Simulation summary

r2SCAN+rVV10 gives Na2InAlSn4 [P21] an energy relative to the most stable decomposition products of 4 meV atom⁻¹.

hybrid DFT (HSE06) gives CLaSY [R3m, No. 160] an energy relative to the most stable decomposition products of 55 meV atom⁻¹.

DFT (r2SCAN) predicts that LaSiZn3 [I4mm, No. 107] has an energy relative to the most stable decomposition products of -4 meV atom⁻¹ and a DOS at the Fermi level of 0.27 per eV per atom.

DFT (r2SCAN) predicts that Al5Ga5OsRu4 [I4, No. 79] has an energy relative to the most stable decomposition products of 41 meV atom⁻¹ and a DOS at the Fermi level of 0.04 per eV per atom.

r2SCAN+rVV10 gives SeTeW [P63mc, No. 186] (remark: with spin-orbit coupling) an energy relative to the most stable decomposition products of 51 meV atom⁻¹.

HSE06+D3 predicts that BCuP4Si2 [I-42m, No. 121] has an energy relative to the most stable decomposition products of 34 meV atom⁻¹.

DFT (r2SCAN) gives Ag6Cu2Si2Zn3 [I-43m, No. 217] an energy relative to the most stable decomposition products of 86 meV atom⁻¹ and a DOS at the Fermi level of 0.19 per eV per atom.

DFT-PBEsol gives B2Mg6N [P-6m2, No. 187] an energy relative to the most stable decomposition products of 90 meV atom⁻¹ and a DOS at the Fermi level of 0.22 per eV per atom.

r2SCAN+rVV10 gives NaSbTe2 [Fd-3m, No. 227] an energy relative to the most stable decomposition products of -26 meV atom⁻¹.

DFT (r2SCAN) predicts that AlC4NSi4 [R3m, No. 160] has an energy relative to the most stable decomposition products of 26 meV atom⁻¹.

DFT (r2SCAN) predicts that As12Fe3IrY [R-3, No. 148] has an energy relative to the most stable decomposition products of 25 meV atom⁻¹.

r2SCAN+rVV10 predicts that LiMgO6TiW [R3, No. 146] has an energy relative to the most stable decomposition products of 81 meV atom⁻¹ and a DOS at the Fermi level of 0.26 per eV per atom.

r2SCAN+rVV10 gives Ra2AuAs [Fm-3m] an energy relative to the most stable decomposition products of 5 meV atom⁻¹.

r2SCAN+rVV10 predicts that As2S3Tm3 [I4/mmm, No. 139] has an energy relative to the most stable decomposition products of 42 meV atom⁻¹ and a DOS at the Fermi level of 0.15 per eV per atom.

DFT (r2SCAN) predicts that Co3Hf2Ni [R-3m, No. 166] (remark: with spin-orbit coupling) has an energy relative to the most stable decomposition products of 41 meV atom⁻¹.

DFT (r2SCAN) gives Na6ZnO4 [P63mc] an energy relative to the most stable decomposition products of -7 meV atom⁻¹.

r2SCAN+U predicts that FeGaO6Rh2 [R3, No. 146] has an energy relative to the most stable decomposition products of 63 meV atom⁻¹.

r2SCAN+rVV10 gives NaSnBi3 [R3m] (remark: with spin-orbit coupling) an energy relative to the most stable decomposition products of 42 meV atom⁻¹.

vdW-DF-cx gives S8SeTa3 [P21/m, No. 11] an energy relative to the most stable decomposition products of 33 meV atom⁻¹ and a DOS at the Fermi level of 0.24 per eV per atom.

DFT (r2SCAN) gives Ir2MgTi [Fm-3m, No. 225] an energy relative to the most stable decomposition products of -80 meV atom⁻¹.

DFT (r2SCAN) gives Ag4Cd4Ga3AlTe6Se6 [P1] an energy relative to the most stable decomposition products of 24 meV atom⁻¹ and a cohesion energy of 2.89 eV/atom.

DFT (r2SCAN) predicts that C4NNb5 [C2/m, No. 12] has an energy relative to the most stable decomposition products of 32 meV atom⁻¹ and a DOS at the Fermi level of 0.38 per eV per atom.

r2SCAN+rVV10 predicts that AlAu3CuGa3Te8 [P-4, No. 81] has an energy relative to the most stable decomposition products of 35 meV atom⁻¹.

r2SCANh gives PbZrO3 [Pbam] (remark: with spin-orbit coupling) an energy relative to the most stable decomposition products of 55 meV atom⁻¹.